DFT results

Formula & Case & Method & Remark & Maxwellian electron-impact ionization rate coefficient at T_e = 2 eV [m³/s] & Maxwellian electron-impact ionization rate coefficient at T_e = 3 eV [m³/s] & Maxwellian electron-impact ionization rate coefficient at T_e = 5 eV [m³/s] & Maxwellian electron-impact ionization rate coefficient at T_e = 10 eV [m³/s] \\
\hline
gaseous TaF5 & name: tantalum pentafluoride & binary-encounter-Bethe (BEB) theory on Hartree-Fock orbitals with an ωB97M-V threshold & not checked against measurements; Hartree-Fock's electronic state may differ from DFT's & 7.9e-18 & 1.8e-16 & 2.6e-15 & 2.6e-14 \\